Calculations on Bi₂S₃ (space group P6₃mc, #186) with HSE06 yield a calculated direct gap Eg^dir of 1.30 eV. Measurements on Bi2S3 (Pnma) find a smallest direct gap of 1.7 eV (electrodeposited film).
With r2SCAN+U, we obtain for Ag₂Ni₃Mn₃FePd(AsO₄)₂(PO₄)₄ (space group C2, #5) a calculated direct gap Eg^dir of 1.30 eV.